Calculated properties

abstraction reaction PtCl₂(CO)₂ + CH₃ → PtCl(CO)₂ + CH₃Cl in the gas phase; transition-state theory with Eckart tunneling on r2SCAN-D4//ωB97X-D3(BJ) (remark: not checked against measurements; strong spin-orbit coupling is left out); log10 k at 100 °C (high-pressure limit, k in cm³ molecule⁻¹ s⁻¹): -18.8; log10 k at 200 °C (high-pressure limit, k in cm³ molecule⁻¹ s⁻¹): -17.3; log10 k at 300 °C (high-pressure limit, k in cm³ molecule⁻¹ s⁻¹): -16.4; log10 k at 400 °C (high-pressure limit, k in cm³ molecule⁻¹ s⁻¹): -15.7
gas-phase reaction MoO2Br2 + SiH3OH → MoO(OSiH3)(OH)Br2, second reactant: a molecular model of a lone silanol, in its smallest model; surface modeled: silica; transition-state theory with Eckart tunneling on ωB97M-V//ωB97X-D3(BJ) (remark: not checked against measurements); log10 k at 100 °C (high-pressure limit, k in cm³ molecule⁻¹ s⁻¹): -24.2; log10 k at 200 °C (high-pressure limit, k in cm³ molecule⁻¹ s⁻¹): -22.4; log10 k at 300 °C (high-pressure limit, k in cm³ molecule⁻¹ s⁻¹): -21.1; log10 k at 400 °C (high-pressure limit, k in cm³ molecule⁻¹ s⁻¹): -20.2